rhombohedral MgS (magnesium sulfide) (R3m, #160)
functional: DFT (r2SCAN)
highest electromechanical coupling k² in the thickness-shear mode: 8.1 %
maximum e_31,f: 0.49 C/m2
maximum piezoelectric energy-harvesting figure of merit (FOM): 3.9 GPa

trigonal SrTaAsO6 (P312, #149)
functional: DFT (r2SCAN)
highest electromechanical coupling k² in the thickness-shear mode: 1.0 %
maximum e_31,f: 0.41 C/m2
maximum piezoelectric energy-harvesting figure of merit (FOM): 1.3 GPa

orthorhombic ordered CdSe0.75S0.25 (Pmn21, #31)
functional: r2SCAN+rVV10 and r2SCAN
highest electromechanical coupling k² in the thickness-shear mode: 3.8 %
maximum e_31,f: 0.38 C/m2
maximum piezoelectric energy-harvesting figure of merit (FOM): 1.7 GPa

monoclinic ordered MgSnAs1.5P0.5 (C2, #5)
functional: r2SCAN+rVV10 and r2SCAN
highest electromechanical coupling k² in the thickness-shear mode: 0.3 %
maximum e_31,f: 0.13 C/m2
maximum piezoelectric energy-harvesting figure of merit (FOM): 0.2 GPa

monoclinic Ba3CaMo2O9 (barium calcium molybdenum oxide) (C2, #5)
functional: r2SCAN+U and HSE06
highest electromechanical coupling k² in the thickness-shear mode: 2.6 %
maximum e_31,f: 0.98 C/m2
maximum piezoelectric energy-harvesting figure of merit (FOM): 3.3 GPa

orthorhombic Cu2SiTe2Se (Cmc21, #36)
functional: DFT (r2SCAN)
highest electromechanical coupling k² in the thickness-shear mode: 1.2 %
maximum e_31,f: 0.34 C/m2
maximum piezoelectric energy-harvesting figure of merit (FOM): 0.96 GPa

orthorhombic Mg3CrN4 (magnesium chromium nitride) (Pmn21, #31)
functional: DFT (r2SCAN)
highest electromechanical coupling k² in the thickness-shear mode: 10.8 %
maximum e_31,f: 1.33 C/m2
maximum piezoelectric energy-harvesting figure of merit (FOM): 15.6 GPa

cubic ordered Ga0.75Al0.25N (P-43m, #215)
functional: DFT (r2SCAN)
highest electromechanical coupling k² in the thickness-shear mode: 1.1 %
maximum e_31,f: 0.40 C/m2
maximum piezoelectric energy-harvesting figure of merit (FOM): 1.9 GPa

orthorhombic ordered Mg0.5Hg0.5S (Pna21, #33)
functional: DFT (r2SCAN)
highest electromechanical coupling k² in the thickness-shear mode: 5.8 %
maximum e_31,f: 0.54 C/m2
maximum piezoelectric energy-harvesting figure of merit (FOM): 2.8 GPa

RbClO3 (R3m)
functional: DFT (r2SCAN)
highest electromechanical coupling k² in the thickness-shear mode: 6.7 %
maximum e_31,f: 0.17 C/m2
maximum piezoelectric energy-harvesting figure of merit (FOM): 0.55 GPa

orthorhombic Sr2ZnAsP (Cmc21, #36)
functional: r2SCAN+rVV10 and r2SCAN
highest electromechanical coupling k² in the thickness-shear mode: 16.7 %
maximum e_31,f: 1.29 C/m2
maximum piezoelectric energy-harvesting figure of merit (FOM): 10.2 GPa

orthorhombic Mn2(PO4)Cl (Pna21, #33)
functional: r2SCAN+U and HSE06
highest electromechanical coupling k² in the thickness-shear mode: 6.3 %
maximum e_31,f: 0.58 C/m2
maximum piezoelectric energy-harvesting figure of merit (FOM): 4.3 GPa

ZnMnFe4O8 (F-43m)
functional: r2SCAN+U and HSE06
highest electromechanical coupling k² in the thickness-shear mode: 0.1 %
maximum e_31,f: 0.14 C/m2
maximum piezoelectric energy-harvesting figure of merit (FOM): 0.14 GPa

tetragonal InPS4 (I-4, #82)
functional: DFT (r2SCAN)
highest electromechanical coupling k² in the thickness-shear mode: 2.1 %
maximum e_31,f: 0.31 C/m2
maximum piezoelectric energy-harvesting figure of merit (FOM): 1.0 GPa

Y6MnSi2S14 (P3)
functional: r2SCAN and PBEsol+U
highest electromechanical coupling k² in the thickness-shear mode: 21.7 %
maximum e_31,f: 1.78 C/m2
maximum piezoelectric energy-harvesting figure of merit (FOM): 13.7 GPa

Sm3NiAlS7 (P63)
functional: r2SCAN and HSE06
highest electromechanical coupling k² in the thickness-shear mode: 5.2 %
maximum e_31,f: 0.56 C/m2
maximum piezoelectric energy-harvesting figure of merit (FOM): 2.2 GPa